Calculated properties

At the r2SCAN+rVV10 level, a surface Si atom (bonded to 3 Si, and to N of the adsorbate; 0.3 Å below the adsorbate-free surface's top heavy atom; one of 2 alike) beside the adsorbed product of the step Ti(NMe2)4 → Ti(NMe2)3* + NMe2* on bare Si(100) p(2×2) surface with tilted dimers (coverage 0.85 per nm²) (remark: the product may have lower forms) shows a smallest bond length d(Si–Si) of 2.36 Å, a longest Si–Si bond length of 2.40 Å and a surface–adsorbate Si–N bond length of 1.74 Å.